formula	system	functional	remark	Bader charge of Hf (ground state) [e]	Bader charge of Hf (with the core hole, counting its charge) [e]
monoclinic HfO2(001) after amination, with bridge-bonded NH2 at 3.8 nm⁻² and bridge-bonded OH at 3.8 nm⁻²	surface Hf atom (bonded to 5 O and N, and to Cl of the adsorbate; 1.2 Å below the adsorbate-free surface's top heavy atom) beside intact adsorbed BCl3, at a coverage of 0.95/nm²	r2SCAN on r2SCAN+rVV10 geometries	the surface is metastable, as it has a lower form	2.61	2.72